Relaxed structures from a DFT study of Ca on B's site at the coherent twin boundary on (111) in BAs (F-43m); a rotation twin

They can include metastable forms, forms that only their symmetry keeps from distorting, and reference structures, such as a clean host or a free molecule. Many lattices were held, and may come from another functional. Learned potentials proposed many of the starting structures, and made any amorphous part.

A periodic cell with the fault and a point defect at one site (144 As, 143 B and 1 Ca atoms, charge -1), relaxed in r2SCAN:
288
Lattice="10.1538 -5.8623 0 0 11.7246 0 0 0 33.2042" pbc="T T T"
As 8.461 -2.933 2.042
As 3.384 -0.004 2.045
As 6.764 0 2.037
As 10.152 -0.003 2.039
As 1.692 2.928 2.046
As 5.077 2.929 2.042
As 8.462 2.928 2.042
As 3.385 5.86 2.039
As 6.773 5.862 2.037
As 1.692 8.79 2.046
As 5.075 8.79 2.042
As 0 11.721 2.045
B 6.768 -3.908 2.728
B 5.076 -0.981 2.732
B 8.454 -0.975 2.721
B 0 1.95 2.734
B 3.384 1.95 2.734
B 6.769 1.954 2.728
B 1.692 4.886 2.729
B 5.084 4.887 2.721
B 8.462 4.882 2.732
B 0 7.811 2.732
B 3.384 7.811 2.732
B 1.692 10.744 2.737
As 6.768 -3.907 4.797
As 10.151 -3.913 4.805
As 5.075 -0.981 4.803
As 8.448 -0.971 4.785
As 3.386 1.949 4.805
As 6.769 1.956 4.797
As 1.692 4.887 4.798
As 5.089 4.891 4.786
As 8.462 4.881 4.803
As 0 7.809 4.802
As 3.384 7.809 4.802
As 1.692 10.743 4.811
B 6.767 -1.955 5.493
B 10.133 -1.947 5.455
B 1.692 0.975 5.509
B 5.085 0.976 5.487
B 8.456 0.979 5.487
B 3.404 3.916 5.455
B 6.77 3.908 5.493
B 10.152 3.895 5.489
B 1.692 6.836 5.505
B 5.082 6.841 5.487
B 8.453 6.838 5.487
B 3.386 9.758 5.489
As 10.121 -1.949 7.506
As 3.417 3.914 7.507
As 6.768 -1.957 7.57
As 1.692 0.942 7.592
As 5.088 0.963 7.554
As 8.451 0.98 7.56
As 6.769 3.906 7.57
As 10.145 3.889 7.556
As 1.692 6.834 7.586
As 5.086 6.842 7.56
As 8.449 6.825 7.554
As 3.393 9.752 7.556
B 8.458 -2.946 8.244
B 3.432 -0.04 8.244
B 5.08 2.917 8.245
B 1.692 2.953 8.154
B 10.106 5.822 8.243
B 6.777 -0.003 8.265
B 10.134 0.009 8.268
B 8.454 2.924 8.266
B 3.404 5.872 8.268
B 6.761 5.86 8.265
B 1.692 8.794 8.262
B 5.084 8.786 8.266
As 1.693 4.004 9.886
As 8.468 -2.942 10.342
As 3.507 -0.102 10.308
As 5.071 2.921 10.342
As 10.029 5.756 10.307
As 5.109 -2.932 10.369
As 6.797 0.008 10.367
As 10.073 0.107 10.382
As 8.428 2.929 10.369
As 6.741 5.871 10.367
As 3.466 5.969 10.383
As 1.692 8.811 10.362
B 10.105 -1.865 11.037
B 5.109 0.947 11.04
Ca 1.686 1.699 10.953
B 3.434 3.997 11.038
B 8.429 6.808 11.04
B 6.785 -1.944 11.051
B 8.411 1.027 11.082
B 6.753 3.919 11.051
B 10.118 3.871 11.056
B 1.692 6.871 11.059
B 5.126 6.89 11.082
B 3.418 9.735 11.056
As 6.775 -1.968 13.128
As 5.072 0.963 13.129
As 8.45 0.972 13.146
As 0.013 3.891 13.125
As 3.372 3.89 13.126
As 6.764 3.894 13.128
As 10.151 3.89 13.136
As 1.693 6.842 13.132
As 5.088 6.835 13.146
As 8.467 6.825 13.129
As 3.388 9.753 13.136
As 1.693 0.887 13.4
B 5.08 -0.991 13.822
B 8.463 -0.993 13.821
B 6.758 1.942 13.835
B 10.147 1.943 13.833
B 1.693 4.883 13.818
B 5.075 4.869 13.822
B 8.459 4.871 13.822
B 3.392 7.806 13.833
B 6.781 7.804 13.835
B 10.147 -3.929 13.887
B 3.391 1.933 13.888
B 1.692 10.665 13.911
As 10.129 -3.906 15.936
As 5.079 -0.99 15.898
As 8.461 -0.991 15.902
As 6.766 1.947 15.909
As 3.41 1.956 15.937
As 1.692 4.874 15.896
As 5.077 4.871 15.903
As 8.46 4.873 15.898
As 0 7.801 15.909
As 3.385 7.801 15.909
As 6.773 7.809 15.909
As 1.692 10.689 15.953
B 8.449 -2.934 16.627
B 3.387 -0.017 16.6
B 6.769 -0.01 16.592
B 10.153 -0.014 16.593
B 1.692 2.922 16.598
B 5.089 2.928 16.628
B 8.461 2.919 16.595
B 3.385 5.848 16.593
B 10.151 5.846 16.6
B 6.769 5.852 16.592
B 1.692 8.754 16.637
B 5.077 8.782 16.595
As 8.452 -2.935 18.685
As 3.387 -0.012 18.669
As 6.769 -0.011 18.666
As 1.692 2.923 18.669
As 5.086 2.927 18.685
As 8.462 2.921 18.668
As 0 5.849 18.667
As 3.384 5.849 18.667
As 6.769 5.852 18.666
As 10.151 5.85 18.669
As 1.692 8.765 18.691
As 5.076 8.784 18.668
B 6.763 -1.961 19.369
B 10.152 -1.964 19.363
B 1.692 0.967 19.356
B 5.079 0.967 19.362
B 8.461 0.966 19.356
B 3.386 3.898 19.363
B 6.775 3.902 19.369
B 1.692 6.817 19.373
B 5.076 6.829 19.356
B 8.459 6.83 19.362
B 0 9.757 19.363
B 3.384 9.757 19.363
As 6.765 -1.961 21.434
As 1.692 0.968 21.427
As 5.078 0.968 21.431
As 8.462 0.968 21.427
As 0 3.9 21.432
As 3.384 3.9 21.432
As 6.773 3.902 21.434
As 1.692 6.824 21.437
As 5.076 6.83 21.427
As 8.46 6.83 21.431
As -0.001 9.761 21.431
As 3.385 9.761 21.431
B 5.075 -0.985 22.125
B 8.46 -0.985 22.12
B -0.001 1.945 22.119
B 3.384 1.945 22.119
B 6.77 1.946 22.12
B 1.692 4.873 22.127
B 5.077 4.877 22.12
B 8.463 4.877 22.125
B -0.001 7.806 22.121
B 3.384 7.806 22.121
B 6.767 7.808 22.12
B 1.692 10.739 22.119
As 5.075 -0.983 24.19
As 8.461 -0.983 24.188
As 0 1.947 24.187
As 3.384 1.947 24.187
As 6.769 1.948 24.188
As 1.692 4.877 24.191
As 5.077 4.879 24.188
As 8.462 4.879 24.19
As -0.001 7.809 24.188
As 3.384 7.809 24.188
As 6.768 7.81 24.188
As 1.692 10.741 24.187
B 8.461 -2.937 24.878
B 3.383 -0.006 24.88
B 6.768 -0.006 24.88
B 1.692 2.924 24.88
B 5.076 2.925 24.878
B 8.461 2.925 24.88
B -0.001 5.855 24.88
B 3.384 5.856 24.88
B 6.769 5.856 24.88
B 1.692 8.787 24.878
B 5.076 8.787 24.88
B 0 11.719 24.88
As 8.461 -2.936 26.969
As 3.384 -0.005 26.97
As 6.768 -0.005 26.97
As 1.692 2.925 26.97
As 5.076 2.926 26.969
As 8.461 2.926 26.97
As -0.001 5.857 26.97
As 3.384 5.857 26.97
As 6.769 5.857 26.97
As 1.692 8.789 26.969
As 5.076 8.789 26.97
As 0 11.72 26.97
B 5.076 -0.981 27.665
B 8.461 -0.982 27.664
B -0.001 1.949 27.664
B 3.384 1.949 27.664
B 6.768 1.95 27.664
B 1.692 4.88 27.665
B 5.077 4.88 27.664
B 8.461 4.881 27.665
B 0 7.812 27.664
B 3.384 7.812 27.664
B 6.769 7.812 27.664
B 1.692 10.743 27.665
As 5.076 -0.981 29.73
As 8.461 -0.981 29.73
As 0 1.95 29.73
As 3.383 1.95 29.73
As 6.768 1.951 29.729
As 1.692 4.881 29.73
As 5.076 4.881 29.73
As 8.461 4.881 29.731
As -0.001 7.813 29.73
As 3.384 7.813 29.73
As 6.769 7.813 29.73
As 1.691 10.744 29.73
B 6.769 -1.958 30.419
B 1.692 0.973 30.42
B 5.076 0.974 30.418
B 8.461 0.974 30.418
B 0 3.904 30.419
B 3.384 3.904 30.419
B 6.769 3.905 30.419
B 1.692 6.836 30.418
B 5.077 6.836 30.418
B 8.462 6.836 30.418
B 0 9.767 30.419
B 3.384 9.767 30.419
As 6.768 -1.958 32.488
As 1.692 0.974 32.49
As 5.075 0.974 32.486
As 8.46 0.974 32.487
As -0.001 3.905 32.488
As 3.384 3.905 32.488
As 6.769 3.905 32.488
As 1.692 6.836 32.487
As 5.077 6.836 32.487
As 8.462 6.837 32.487
As 0 9.767 32.489
As 3.383 9.767 32.488
B 8.462 -2.934 33.177
B 3.384 -0.004 33.178
B 6.766 -0.002 33.173
B 1.692 2.928 33.179
B 5.076 2.928 33.177
B 8.462 2.928 33.176
B -0.001 5.859 33.175
B 3.384 5.859 33.175
B 6.771 5.86 33.173
B 1.692 8.79 33.179
B 5.076 8.79 33.176
B 0 11.721 33.178

A periodic cell with the fault and a point defect at one site (144 As, 143 B and 1 Ca atoms, charge -1), relaxed in r2SCAN:
288
Lattice="10.1538 -5.8623 0 0 11.7246 0 0 0 33.2042" pbc="T T T"
As 10.151 -5.858 2.046
As 5.074 -2.929 2.041
As 8.458 -2.927 2.047
As 3.381 0.003 2.047
As 6.767 0.004 2.04
As 10.15 0.002 2.044
As 1.688 2.934 2.046
As 5.075 2.934 2.043
As 8.464 2.937 2.039
As 3.382 5.861 2.038
As 6.768 5.867 2.044
As 1.691 8.796 2.044
B 6.765 -3.903 2.734
B 10.151 -3.904 2.739
B 1.688 -0.973 2.736
B 5.077 -0.975 2.731
B 8.455 -0.972 2.732
B 3.381 1.959 2.734
B 6.774 1.961 2.722
B 1.689 4.888 2.733
B 5.078 4.888 2.728
B 8.459 4.889 2.734
B 0 7.818 2.73
B 3.383 7.811 2.723
As 6.765 -3.902 4.805
As 10.151 -3.904 4.813
As 1.688 -0.974 4.807
As 5.078 -0.977 4.799
As 8.454 -0.971 4.802
As 3.383 1.961 4.805
As 6.781 1.964 4.787
As 1.688 4.888 4.804
As 5.079 4.887 4.797
As 8.46 4.89 4.805
As 0.002 7.818 4.799
As 3.385 7.804 4.788
B 8.452 -4.878 5.494
B 6.766 -1.95 5.507
B 10.142 -1.943 5.488
B 1.693 0.982 5.51
B 5.094 0.992 5.456
B 8.467 0.983 5.488
B 3.389 3.919 5.487
B 6.77 3.912 5.494
B 10.149 3.905 5.491
B 1.692 6.84 5.495
B 5.078 6.836 5.489
B 3.381 9.751 5.457
As 5.098 1.001 7.508
As 3.373 9.74 7.509
As 6.765 -1.951 7.588
As 10.139 -1.933 7.553
As 1.664 0.995 7.594
As 8.469 0.986 7.56
As 3.38 3.928 7.553
As 6.768 3.911 7.57
As 10.138 3.908 7.559
As 1.691 6.841 7.572
As 5.078 6.831 7.562
As 8.447 6.841 7.562
B 3.404 -0.011 8.158
B 5.067 2.941 8.243
B 1.679 2.999 8.236
B 1.679 8.798 8.249
B 8.463 -2.93 8.264
B 6.788 0.014 8.269
B 10.151 0.013 8.267
B 8.456 2.929 8.266
B 10.104 5.844 8.253
B 3.389 5.872 8.266
B 6.763 5.86 8.267
B 5.075 8.773 8.271
As 4.308 -0.545 9.891
As 5.065 2.93 10.34
As 1.64 3.145 10.291
As 10.059 5.818 10.326
As 1.686 8.802 10.346
As 8.477 -2.94 10.364
As 6.905 0.016 10.382
As 8.453 2.912 10.368
As 6.766 5.837 10.37
As 0.009 5.906 10.371
As 3.415 5.884 10.368
As 5.127 8.671 10.386
Ca 2.386 0.737 10.95
B 5.186 0.969 11.035
B 10.116 3.897 11.043
B 3.372 3.954 11.039
B 3.429 9.685 11.042
B 6.795 -1.972 11.06
B 10.122 -1.884 11.058
B 8.526 1.006 11.083
B 6.769 3.893 11.052
B 1.713 6.848 11.051
B 5.107 6.772 11.084
B 8.439 6.823 11.055
As 6.772 -1.958 13.133
As 3.374 -1.937 13.127
As 10.138 -1.943 13.137
As 5.057 0.97 13.125
As 8.462 0.988 13.147
As 3.366 3.907 13.129
As 6.754 3.909 13.128
As 10.144 3.915 13.131
As 1.684 6.849 13.128
As 5.069 6.829 13.147
As 8.447 6.843 13.136
As 1.607 1.004 13.396
B 5.074 -0.98 13.819
B 8.454 -0.968 13.834
B 6.754 1.959 13.822
B 10.149 1.966 13.837
B 1.68 4.893 13.823
B 5.06 4.878 13.835
B 8.449 4.887 13.823
B 3.373 7.824 13.822
B 6.758 7.813 13.833
B 10.084 -3.871 13.911
B 3.365 1.962 13.884
B 1.67 10.741 13.893
As 5.067 -0.974 15.897
As 8.448 -0.972 15.91
As 3.398 1.97 15.934
As 6.757 1.959 15.903
As 10.15 1.958 15.91
As 1.682 4.89 15.899
As 5.068 4.882 15.909
As 8.45 4.888 15.899
As 3.373 7.82 15.903
As 6.758 7.821 15.909
As 1.681 10.72 15.94
As 10.105 -3.882 15.953
B 8.428 -2.914 16.637
B 3.376 0.001 16.599
B 6.757 0.005 16.594
B 10.144 0.004 16.596
B 1.68 2.938 16.6
B 5.079 2.94 16.626
B 8.453 2.934 16.592
B 3.376 5.865 16.592
B 6.759 5.865 16.595
B 10.139 5.866 16.602
B 1.684 8.78 16.63
B 5.065 8.797 16.594
As 8.438 -2.919 18.691
As 3.378 0.002 18.67
As 6.757 0.004 18.668
As 10.145 0.002 18.669
As 1.683 2.937 18.67
As 5.077 2.939 18.685
As 8.452 2.934 18.666
As 3.375 5.865 18.666
As 6.761 5.865 18.668
As 10.141 5.864 18.671
As 1.684 8.785 18.687
As 5.065 8.798 18.668
B 6.751 -1.946 19.373
B 10.143 -1.95 19.364
B 1.683 0.98 19.357
B 5.069 0.981 19.364
B 8.452 0.98 19.358
B 3.377 3.913 19.362
B 6.766 3.914 19.369
B 10.144 3.909 19.362
B 1.683 6.835 19.37
B 5.067 6.843 19.357
B 8.449 6.844 19.364
B 3.375 9.772 19.364
As 10.145 -1.95 21.433
As 6.755 -1.948 21.437
As 1.684 0.98 21.428
As 5.069 0.98 21.433
As 8.453 0.98 21.428
As 3.376 3.912 21.431
As 6.765 3.913 21.435
As 10.144 3.911 21.431
As 1.684 6.837 21.435
As 5.069 6.843 21.428
As 8.452 6.842 21.432
As 3.377 9.773 21.433
B 10.146 -3.906 22.12
B 5.066 -0.973 22.127
B 8.452 -0.973 22.121
B 3.376 1.957 22.12
B 6.762 1.957 22.121
B 10.146 1.956 22.121
B 1.684 4.886 22.126
B 5.069 4.889 22.121
B 8.455 4.889 22.125
B 3.376 7.818 22.121
B 6.76 7.82 22.122
B 1.683 10.751 22.12
As 10.147 -3.906 24.188
As 1.685 -0.974 24.188
As 5.069 -0.974 24.192
As 8.454 -0.974 24.189
As 3.378 1.957 24.188
As 6.763 1.957 24.189
As 10.147 1.956 24.189
As 1.686 4.887 24.191
As 5.071 4.889 24.189
As 8.456 4.888 24.191
As 3.378 7.818 24.189
As 6.762 7.819 24.189
B 10.148 -5.859 24.881
B 8.455 -2.928 24.879
B 3.377 0.003 24.881
B 6.762 0.003 24.881
B 10.147 0.002 24.881
B 1.686 2.933 24.881
B 5.07 2.934 24.879
B 8.455 2.934 24.881
B 3.378 5.865 24.881
B 6.763 5.865 24.881
B 1.686 8.796 24.879
B 5.07 8.796 24.881
As 10.148 -5.859 26.971
As 8.456 -2.929 26.97
As 3.379 0.003 26.971
As 6.764 0.003 26.971
As 10.148 0.002 26.971
As 1.687 2.933 26.971
As 5.072 2.934 26.97
As 8.456 2.934 26.971
As 3.379 5.865 26.971
As 6.764 5.865 26.971
As 1.687 8.796 26.97
As 5.071 8.796 26.971
B 6.764 -3.906 27.665
B 10.149 -3.905 27.666
B 1.687 -0.974 27.665
B 5.072 -0.974 27.666
B 8.456 -0.974 27.666
B 3.379 1.957 27.665
B 6.764 1.957 27.666
B 10.149 1.957 27.665
B 1.687 4.888 27.666
B 5.072 4.888 27.666
B 8.457 4.888 27.666
B 3.379 7.819 27.666
As 6.765 -3.906 29.731
As 10.15 -3.906 29.732
As 1.688 -0.974 29.731
As 5.072 -0.975 29.731
As 8.457 -0.975 29.731
As 3.38 1.956 29.73
As 6.765 1.957 29.732
As 10.15 1.957 29.731
As 1.688 4.887 29.731
As 5.072 4.887 29.731
As 8.457 4.888 29.732
As 3.38 7.819 29.732
B 8.458 -4.882 30.421
B 3.38 -1.951 30.42
B 6.765 -1.952 30.42
B 10.149 -1.952 30.42
B 1.688 0.98 30.421
B 5.072 0.98 30.42
B 8.458 0.98 30.42
B 3.38 3.91 30.419
B 6.765 3.911 30.421
B 10.151 3.911 30.419
B 1.688 6.842 30.42
B 5.073 6.842 30.42
As 8.459 -4.882 32.49
As 3.381 -1.951 32.489
As 6.766 -1.951 32.489
As 10.15 -1.952 32.49
As 1.689 0.98 32.491
As 5.073 0.98 32.489
As 8.459 0.98 32.488
As 3.38 3.909 32.488
As 6.766 3.912 32.49
As 10.152 3.912 32.488
As 1.689 6.842 32.49
As 5.074 6.842 32.489
B 10.151 -5.859 33.18
B 5.074 -2.928 33.177
B 8.458 -2.928 33.18
B 3.382 0.003 33.18
B 6.766 0.004 33.176
B 10.15 0.002 33.178
B 1.688 2.934 33.18
B 5.074 2.934 33.177
B 8.461 2.936 33.175
B 3.382 5.862 33.175
B 6.767 5.866 33.178
B 1.69 8.797 33.178

A periodic cell with the fault and a point defect at one site (144 As, 143 B and 1 Ca atoms, charge -1), relaxed in r2SCAN:
288
Lattice="10.1538 -5.8623 0 0 11.7246 0 0 0 33.2042" pbc="T T T"
As 5.074 -2.93 2.037
As 8.462 -2.932 2.043
As 0.001 0 2.046
As 3.386 0.001 2.045
As 6.77 0.001 2.043
As 1.695 2.93 2.045
As 5.079 2.931 2.046
As 8.463 2.93 2.039
As 0.001 5.857 2.038
As 3.386 5.86 2.043
As 6.769 5.863 2.04
As 1.693 8.792 2.042
B 6.763 -3.905 2.722
B 1.695 -0.977 2.733
B 5.079 -0.977 2.732
B 8.461 -0.979 2.729
B 0.003 1.955 2.735
B 3.386 1.954 2.738
B 6.774 1.956 2.731
B 1.694 4.884 2.733
B 5.081 4.885 2.733
B 8.46 4.884 2.729
B 0.001 7.808 2.721
B 3.384 7.814 2.727
As 5.079 -0.977 4.802
As 8.459 -0.981 4.799
As 0.002 1.956 4.806
As 3.386 1.953 4.811
As 6.775 1.957 4.801
As 1.694 4.883 4.805
As 5.08 4.884 4.804
As 8.458 4.883 4.798
As -0.001 7.8 4.786
As 3.382 7.811 4.796
As 6.755 7.821 4.787
As 1.696 10.744 4.804
B 8.444 -4.874 5.457
B 6.767 -1.955 5.494
B 10.15 -1.95 5.491
B 1.693 0.973 5.508
B 5.09 0.981 5.485
B 8.462 0.969 5.487
B 3.391 3.911 5.494
B 6.771 3.908 5.506
B 1.692 6.836 5.492
B 5.071 6.839 5.488
B 0.001 9.748 5.455
B 3.389 9.76 5.484
As 8.438 -4.861 7.509
As 0.007 9.739 7.507
As 3.402 -1.962 7.55
As 6.768 -1.955 7.571
As 1.719 0.992 7.592
As 5.101 0.979 7.55
As 8.464 0.965 7.559
As 0.005 3.92 7.56
As 3.389 3.918 7.562
As 6.771 3.91 7.587
As 1.693 6.837 7.569
As 5.066 6.841 7.561
B 8.469 -2.923 8.248
B 3.449 -0.023 8.232
B 10.133 5.85 8.157
B 1.703 8.797 8.241
B 6.781 -0.005 8.266
B 10.153 0.005 8.265
B 5.074 2.929 8.263
B 8.461 2.908 8.267
B 1.698 2.98 8.255
B 3.382 5.867 8.266
B 6.75 5.874 8.271
B 5.08 8.783 8.265
As 9.219 5.34 9.893
As 8.469 -2.931 10.346
As 3.615 -0.065 10.282
As 1.692 3.015 10.33
As 1.694 8.803 10.338
As 6.805 -0.029 10.37
As 10.142 0.014 10.367
As 8.404 2.806 10.379
As 5.059 2.923 10.363
As 3.36 5.873 10.369
As 6.636 5.88 10.386
As 5.077 8.754 10.367
Ca 1.163 0.451 10.947
B 3.429 -1.965 11.037
B 10.087 3.815 11.034
B 0.006 3.943 11.041
B 8.363 6.844 11.045
B 6.764 -1.977 11.05
B 8.456 0.905 11.082
B 5.16 0.973 11.058
B 3.373 3.928 11.053
B 6.738 3.895 11.058
B 1.677 6.846 11.052
B 5 6.843 11.083
As 8.478 -4.883 13.128
As 6.778 -1.952 13.127
As 3.388 -1.936 13.128
As 5.091 0.985 13.137
As 8.468 0.971 13.146
As 0.006 3.913 13.129
As 3.39 3.918 13.134
As 6.761 3.909 13.131
As 1.697 6.852 13.128
As 5.068 6.852 13.146
As 0 9.791 13.124
As 1.75 1.041 13.391
B 6.777 -3.902 13.822
B 5.086 -0.97 13.822
B 8.471 -0.978 13.835
B 6.778 1.956 13.833
B 1.696 4.895 13.822
B 5.075 4.897 13.831
B 8.456 4.89 13.818
B 0.008 7.827 13.822
B 3.383 7.836 13.834
B 1.704 -0.961 13.881
B 0 1.978 13.893
B 3.446 1.996 13.908
As 6.775 -3.899 15.902
As 10.132 -3.884 15.94
As 5.083 -0.97 15.898
As 8.464 -0.974 15.909
As 6.778 1.964 15.909
As 1.697 4.895 15.898
As 5.083 4.894 15.908
As 8.466 4.893 15.896
As 0.007 7.826 15.902
As 3.384 7.827 15.908
As 1.697 10.73 15.932
As 3.428 1.983 15.951
B 5.08 -2.924 16.592
B 8.45 -2.916 16.629
B 0.002 0.007 16.597
B 3.394 0.008 16.599
B 6.774 0.008 16.595
B 1.7 2.943 16.601
B 8.469 2.94 16.593
B 5.105 2.951 16.635
B 0.004 5.869 16.591
B 3.389 5.871 16.594
B 6.775 5.872 16.592
B 1.695 8.788 16.624
As 5.081 -2.924 18.666
As 8.455 -2.919 18.686
As 0.002 0.005 18.668
As 3.392 0.006 18.669
As 6.773 0.007 18.667
As 1.698 2.942 18.67
As 5.096 2.946 18.69
As 8.469 2.94 18.667
As 0.005 5.869 18.665
As 3.389 5.869 18.666
As 6.776 5.87 18.666
As 1.697 8.791 18.683
B 8.465 -4.877 19.363
B 3.389 -1.949 19.361
B 6.767 -1.944 19.37
B 1.697 0.984 19.355
B 5.084 0.985 19.363
B 8.466 0.984 19.356
B 0.003 3.916 19.361
B 3.392 3.917 19.363
B 6.783 3.92 19.371
B 1.697 6.84 19.368
B 5.082 6.846 19.356
B 0.005 9.776 19.363
As 8.466 -4.88 21.431
As 3.39 -1.949 21.43
As 6.769 -1.946 21.435
As 1.697 0.983 21.426
As 5.082 0.983 21.431
As 8.466 0.983 21.427
As 0.004 3.915 21.43
As 3.39 3.916 21.431
As 6.779 3.918 21.436
As 1.697 6.841 21.433
As 5.082 6.846 21.427
As 0.004 9.776 21.431
B 6.772 -3.902 22.12
B 1.697 -0.971 22.119
B 5.079 -0.97 22.125
B 8.465 -0.971 22.12
B 0.004 1.96 22.119
B 3.389 1.96 22.119
B 6.775 1.961 22.12
B 1.697 4.889 22.124
B 5.083 4.892 22.12
B 8.468 4.893 22.126
B 0.004 7.821 22.12
B 3.389 7.821 22.12
As 6.772 -3.904 24.188
As 1.696 -0.972 24.187
As 5.079 -0.972 24.19
As 8.465 -0.972 24.188
As 0.004 1.959 24.187
As 3.388 1.959 24.187
As 6.773 1.959 24.188
As 1.696 4.889 24.19
As 5.081 4.891 24.188
As 8.466 4.891 24.191
As 0.003 7.82 24.188
As 3.388 7.821 24.188
B 5.08 -2.927 24.88
B 8.465 -2.927 24.878
B 0.004 0.005 24.88
B 3.387 0.005 24.88
B 6.772 0.004 24.879
B 1.695 2.935 24.88
B 5.08 2.936 24.878
B 8.465 2.936 24.88
B 0.003 5.866 24.88
B 3.388 5.866 24.879
B 6.773 5.867 24.88
B 1.695 8.798 24.878
As 5.079 -2.929 26.97
As 8.464 -2.929 26.969
As 0.003 0.003 26.97
As 3.386 0.003 26.97
As 6.771 0.003 26.97
As 1.694 2.933 26.97
As 5.079 2.934 26.969
As 8.464 2.934 26.97
As 0.002 5.865 26.97
As 3.387 5.865 26.97
As 6.771 5.865 26.97
As 1.694 8.796 26.969
B 6.771 -3.906 27.665
B 1.694 -0.974 27.665
B 5.079 -0.974 27.665
B 8.463 -0.975 27.665
B 0.002 1.957 27.665
B 3.387 1.957 27.665
B 6.771 1.957 27.664
B 1.694 4.888 27.665
B 5.079 4.888 27.664
B 8.464 4.888 27.665
B 0.002 7.819 27.665
B 3.386 7.819 27.664
As 6.771 -3.907 29.731
As 1.694 -0.975 29.73
As 5.079 -0.976 29.73
As 8.463 -0.976 29.73
As 0.002 1.955 29.73
As 3.387 1.956 29.731
As 6.771 1.955 29.73
As 1.694 4.886 29.73
As 5.079 4.887 29.73
As 8.463 4.887 29.73
As 0.002 7.818 29.73
As 3.386 7.818 29.73
B 8.463 -4.884 30.419
B 3.386 -1.952 30.418
B 6.771 -1.953 30.419
B 1.694 0.978 30.419
B 5.079 0.979 30.419
B 8.463 0.978 30.418
B 0.002 3.909 30.418
B 3.387 3.909 30.419
B 6.771 3.909 30.419
B 1.694 6.841 30.419
B 5.078 6.841 30.418
B 0.002 9.772 30.419
As 8.463 -4.885 32.489
As 3.385 -1.953 32.487
As 6.77 -1.954 32.489
As 1.694 0.978 32.489
As 5.078 0.978 32.489
As 8.463 0.977 32.487
As 0.002 3.907 32.487
As 3.386 3.908 32.488
As 6.77 3.908 32.488
As 1.694 6.839 32.488
As 5.077 6.84 32.487
As 0.001 9.771 32.488
B 5.076 -2.93 33.174
B 8.463 -2.932 33.177
B 0.002 0 33.179
B 3.386 0.001 33.178
B 6.77 0.001 33.177
B 1.695 2.931 33.178
B 5.078 2.931 33.179
B 8.463 2.931 33.175
B 0.001 5.86 33.174
B 3.386 5.861 33.177
B 6.77 5.863 33.176
B 1.693 8.794 33.176
